compound	system	method	remark	Bader charge of W (ground state) [e]	Bader charge of W (with the core hole, counting its charge) [e]
bare W(110)	surface W atom (bonded to H and 10 W, and to Br of the adsorbate; 0.1 Å above the adsorbate-free surface's top heavy atom) beside reacted HBr (split into Br (on W) and H (on W)), coverage 0.88 per nm²	r²SCAN on r²SCAN+rVV10 geometries	other products may be lower	0.24	-0.33